Computed values

At the DFT-r2SCAN level, ErVB4 (Pbam) shows a plasma frequency of 1.86 eV, a rms Fermi velocity of 2.90 ×10⁵ m/s, a resistivity times mean free path of 44.7 ×10⁻¹⁶ Ω m², a lowest plasma frequency of 1.44 eV, a highest plasma frequency of 2.31 eV and a resistivity times mean free path along best axis of 32.5 ×10⁻¹⁶ Ω m².
At the r2SCAN+rVV10 level, Rb3GdAs2S8 (C2/c) shows a nearest neighbours (As–S) of 2.13 Å, a nearest neighbours (Gd–S) of 2.79 Å and a nearest neighbours (Rb–S) of 3.22 Å.
According to DFT-r2SCAN, Sr2LaF8 (Immm) has a magnetisation of 0.076 T.
According to DFT-r2SCAN, Sc4Ni2CuAg (R-3m) has a calculated band gap of 0.00 eV.
According to DFT-r2SCAN, Ti6Sn2ON (C2/m) has a nearest neighbours (Ti–N) of 2.01 Å, a nearest neighbours (Ti–O) of 2.03 Å and a nearest neighbours (Ti–Sn) of 2.72 Å.
At the r2SCAN + SOC level, SrSnTa2O7 (I-4m2) shows a valence spin splitting of 1 meV and a conduction spin splitting of 0.00 meV.
According to DFT-r2SCAN, MgNiB4 (Cmmm) has an interband ε2 (3 eV) of 11 and an interband ε2 (5 eV) of 6.9.
At the DFT-r2SCAN level, Y3Zn2 (P4/mbm) shows a resistivity times mean free path along worst axis of 57.7 ×10⁻¹⁶ Ω m².
According to DFT-r2SCAN, TiNb12Al3 (Pmmm) has a mean Bader basin volume (Ti) of 12.0 Å³, a mean Bader basin volume (Nb) of 18.4 Å³ and a mean Bader basin volume (Al) of 15.8 Å³.
At the DFT-r2SCAN level, ScRuAl (I4mm) shows an elastic constant (C11) of 261 GPa, an elastic constant (C12) of 83.3 GPa, an elastic constant (C13) of 94.8 GPa, an elastic constant (C33) of 172 GPa, an elastic constant (C44) of 87.1 GPa and an elastic constant (C66) of 93.1 GPa.
According to DFT-r2SCAN, TiCoRhIr (Pmmm) has an electrons per atom (filled shells, Ir 5d) of 8.0 and a band centre from the Fermi level (filled shells, Ir 5d) of -3.21 eV.
According to r2SCAN+rVV10, TlLaSiSe4 (P2_1) has an electrons per atom (filled shells, Tl 6s) of 1.9, a band centre from the valence band top (filled shells, Tl 6s) of -3.99 eV, an electrons per atom (filled shells, Tl 6p) of 0.9, an electrons per atom (filled shells, La 5d) of 1.7, an electrons per atom (filled shells, La 4f) of 0.2 and a band centre from the valence band top (filled shells, La 4f) of -1.01 eV.